Computed values

| crystal | space group | system | functional | result | experiment |
|---|---|---|---|---|---|
| WGe2 | I4/mmm, No. 139 | - | DFT (r2SCAN) | formation energy from the elements 0.14 eV per atom | - |
| Sn2GaSr | P4/nmm, No. 129 | - | DFT (r2SCAN) | magnetic moment per atom 0.00 μ_B/atom | - |
| wadsleyite-type Mn2GeO4 | - | - | r2SCAN+U | ρ_calc 5.11 g cm⁻³; E_compound − E_competing phases -20 meV per atom | density 5.13 g/cm³ (β, modified spinel, X-ray density, quenched from high pressure, X-ray diffraction) |
| gamma-AlLiO2 | - | - | evGW0 | calculated band-gap energy 8.62 eV | - |
| LaPtP | P63/mmc | no spin | DFT (r2SCAN) | V/N 21.2 Å3/atom | - |
| LuCsS2 | R-3m, No. 166 | - | hybrid DFT (HSE06) | calculated minimum direct energy gap 3.78 eV | - |
| Hg11Br4Cl2 | C2/m, No. 12 | - | hybrid DFT (HSE06) | calculated minimum direct energy gap 1.87 eV | - |
| CdAs | P4_2/mnm, No. 136 | - | DFT (r2SCAN) | formation energy from the elements -0.16 eV per atom | - |